DFT results

Calculations on Hf<sub>2</sub>ZrCrN<sub>4</sub> in Pmm2, orthorhombic with MACE-MPA-0 (machine-learned potential) yield a G<sub>VRH</sub> of 110.2 GPa, a polycrystalline Young's modulus (Hill) of 286.3 GPa, a ν<sub>H</sub> of 0.299, a longitudinal wave speed c<sub>L</sub> in a polycrystal of 6.090 km s⁻¹, an isotropic aggregate V<sub>S</sub> of 3.263 km s⁻¹ and a Debye temperature from elastic constants of 485.6 K.